DFT results

| compound | symmetry | case | functional | remark | surface energy per unit area [J/m2] |
|---|---|---|---|---|---|
| YAgS2 | C2/m | (001) surface, 12.2 Å film | r2SCAN+D3(BJ)-ATM+SOC | doubtful: it includes the strain energy of another functional's geometry | 1.21 |